Computed values

| Compound | Case | Functional | Remark | Result |
|---|---|---|---|---|
| Si(111) covered by 1 ML H (one per top Si atom) | etch step (*Si)SiHF2 + HF(g) → *SiH + SiHF3(g) (HF breaking the last Si-Si back bond), periodic surface cell, 1.15 nm² in area | ωB97M-V//r2SCAN+rVV10 with a CCSD(T) cluster correction | r2SCAN+rVV10 missed its lab check on barriers | activation energy from the adsorbed state 1.73 eV; apparent activation barrier relative to the separated reactants 1.46 eV; reverse barrier from the adsorbed products 3.08 eV |
| a-InGaZnO4 (cooling rate 270 K/ps) | O atom (bonded to 3 In and 1 Ga; 3.00 Å from the defect) at an O vacancy holding one H (charge +1; as H on metal; the missing O was bonded to 1 In, 1 Ga and 1 Zn; nearest metals Ga at 1.8 Å, Zn at 1.9 Å, In at 2.2 Å, Zn at 3.2 Å and Ga at 3.2 Å) | LAK on r2SCAN geometries | such values missed their lab check; a learned potential made the glass | nuclear quadrupole coupling constant C_Q of ¹⁷O -2.52 MHz |